Crystal  Case  Method  Remark  BE(Co 2p3/2) relative to the Fermi edge with single-line experimental calibration [eV]
pristine Co(0001)  surface Co atom (bonded to H and 9 Co, and to C of the adsorbate; level with the adsorbate-free surface's top heavy atom) beside the adsorbed product of the step NMe2* → MeN=CH2* + H* (earlier: NMe2 is adsorbed alone), adsorbed at an areal density of 1.19/nm²  RPBE ΔSCF on r2SCAN+rVV10 geometries  its lab check passed, but had no case like this; its calibration, in a metal, may not carry over; the product may have lower forms; about the mean of a spin-split line  778.21